monoclinic ZrO2 (P2_1/c), aluminum-nitrogen pair (Al_Zr–N_O), charge +3, spin 1/2, on the O site with 3 Zr at a mean 2.09 Å, about C1 symmetry, nucleus: Zr with 7 O at 2.03 to 2.40 Å, 3.38 Å from the atom with the most spin
functional: PBEsol on HSE06 geometries
remark: the isotropic part lacks core polarization
axial ⁹¹Zr hyperfine coupling b (A∥ = a + 2b): -1.27 MHz

HfZrO4 (Pc), hafnium-site scandium (Sc_Hf), polar orthorhombic phase, Hf and Zr in alternate (001) planes, charge 0, spin 1/2, about C1 symmetry, nucleus: Zr with 7 O at 2.02 to 2.27 Å, 2.27 Å from the atom with the most spin
functional: PBEsol on HSE06 geometries
remark: a lower, rearranged state exists; the isotropic part lacks core polarization
axial ⁹¹Zr hyperfine coupling b (A∥ = a + 2b): 0.35 MHz